First-principles data

gaseous V(O)Et3⁻, doublet, anion of: triethyloxovanadium; ωB97X-D3(BJ); V-O distance: 1.601 Å; shortest V-C distance (center to ligand): 2.084 Å; longest V-C distance (center to ligand): 2.115 Å; smallest C-V-C angle: 101 degrees; largest C-V-C angle: 113 degrees; smallest C-V-O angle: 105 degrees